Calculated properties

free-standing (011) slab of nonpolar orthorhombic (Pbcn) Hf₀.₅Zr₀.₅O₂ with 8 cation layers, hkl relative to a 4.9 Å × 5.7 Å × 5.2 Å cell, alternating Hf and Zr cation planes, each surface covered with 3 H₂O per 38 Å² cell
functional: r²SCAN+rVV10
remark: not checked against measurements
surface stress along the cell's 4.95 Å edge (positive if tensile): 1.36 N/m
surface stress perpendicular to the cell's 4.95 Å edge (positive if tensile): 1.26 N/m
magnitude of the shear surface stress along the cell's 4.95 Å edge: 0.03 N/m